First-principles data

With PBEsol ΔSCF on r²SCAN+rVV10 geometries, we obtain for a surface Zn atom (bonded to 3 O, and to F of the adsorbate; 1.8 Å below the adsorbate-free surface's top heavy atom) beside intact adsorbed ClF3 on bare a-InGaZnO4 (areal coverage of 0.86 per square nanometer) (remark: its lab check passed, but had no case like this; one small patch, and a learned potential made the glass; partly dissociated, with a bond stretched by over 18%; at best metastable, as a reacted form is lower) a XPS chemical shift of Zn 2p3/2 from the substrate component of 0.49 eV.

With transition-state theory on r²SCAN+rVV10, we obtain for the reaction O-H* + WCl5 → O-WCl4* + HCl on amorphous HfO2 with 6.7×10¹⁴ OH/cm² (A = 1.19 nm², P = 10 Pa) (remark: this method missed its lab check on sticking probabilities; a higher saddle may lie on the way; one patch of a glass that a learned potential made; other bonds change too; the saddle may be that of another motion; with estimated vibrations) a log10 of the reverse rate constant in s⁻¹ at 250 °C of 12.6 and a log10 of the fraction of impinging molecules that react at 250 °C of 0.0.

With PBEsol at r²SCAN's lattice, we obtain for Sb on Si's site next to interstitial H in diamond cubic Si [Fd-3m] (charge 0, C3v symmetry) a d(H–Si) at the defect (64-atom host supercell, 1 k-point) of 1.598 Å.

With r²SCAN+rVV10, we obtain for GaF3 adsorbed on α-cristobalite SiO2(101) with 4.9 × 10¹⁴ single silanols per cm² (molecular adsorption, coverage 0.61 nm⁻²) a shortest bond length between an Ga atom of the adsorbate and an O atom of the surface of 1.97 Å, a d_min(H···F) for O-H···F hydrogen bonds donated by the surface of 1.73 Å and a largest Ga-F bond length change, adsorbed minus free molecule of 0.048 Å.

With rev-vdW-DF2//r²SCAN+rVV10, we obtain for the reaction RuO4 → RuO3* + O* at a full inhibitor layer of C6H6 (bound by C6H6 → C6H6*; 2.5 per nm²) on bare Ru(0001) (1.57 nm² cell) (remark: not checked against measurements; includes a rearrangement of the surface; the inhibitors move aside, over an unknown barrier) a reaction energy to the adsorbed products, relative to the separated reactants of -4.11 eV.